DFT results

According to r2SCAN+rVV10, a short-circuited Mo(110)/Hf₀.₅Zr₀.₅O₂(001)/Mo(110) capacitor with a polar Pca2_1 film (8 cation planes thick, ordered alloy, bcc Mo strained to fit the film, abrupt single-domain model, polarization counted from cubic fluorite, with Sc in place of all the outermost cations and 1/2 O removed for each outermost cation at its top interface, polarized away from the top interface, planes counted from the interface that the polarization points away from) (remark: not checked against measurements) has an out-of-plane component of the cation–anion relative polar displacement for cation layer 2 of 0.24 Å, an out-of-plane component of the cation–anion relative polar displacement for cation layer 3 of 0.24 Å, an out-of-plane component of the cation–anion relative polar displacement for cation layer 4 of 0.24 Å, an out-of-plane component of the cation–anion relative polar displacement for cation layer 5 of 0.24 Å, an out-of-plane component of the cation–anion relative polar displacement for cation layer 6 of 0.25 Å and an out-of-plane component of the cation–anion relative polar displacement for cation layer 7 of 0.24 Å. At the r2SCAN+rVV10 level, a shorted capacitor of polar (Pca21) Hf0.5Zr0.5O2 (001) between Ti-ended TiN(111) electrodes (8 cation planes thick, ordered alloy, rock-salt TiN strained to fit the film, abrupt single-domain model, polarization counted from cubic fluorite, polarized from bottom to top, with one added O atom between cation planes 1 and 2 from the bottom, one per 79 Å², neutral cell, planes counted from the interface that the polarization points away from) (remark: not checked against measurements; the film became distorted at an interface) shows an out-of-plane component of the cation–anion relative polar displacement for cation layer 2 of 0.26 Å, an out-of-plane component of the cation–anion relative polar displacement for cation layer 3 of 0.20 Å, an out-of-plane component of the cation–anion relative polar displacement for cation layer 4 of 0.22 Å, an out-of-plane component of the cation–anion relative polar displacement for cation layer 5 of 0.22 Å, an out-of-plane component of the cation–anion relative polar displacement for cation layer 6 of 0.22 Å and an out-of-plane component of the cation–anion relative polar displacement for cation layer 7 of 0.14 Å.